compound & symmetry & theory & shortest Pd–Cu distance [angstrom] & first-neighbor distance r(Ti–Ti) [angstrom] \\
\hline
tetragonal Ti2PdCu & I4/mmm, tetragonal & r²SCAN & 2.75 & 2.75 \\